Computed values

a study of an altermagnet's splitting in HSE06 (with r²SCAN+U's k-mesh correction) run on actinium bismuth iron oxide AcBiFe2O6 (Imm2) (remark: from a coarse k-mesh) finished: mean altermagnetic spin-splitting energy calculated with the HSE06 hybrid functional = 0.051 eV
a test of r²SCAN's magnetic order (no splitting calculated) run on lead copper iron sulfide PbCuFeS3 (Cc) finished: mean altermagnetic spin-splitting energy calculated with the HSE06 hybrid functional = 0.000 eV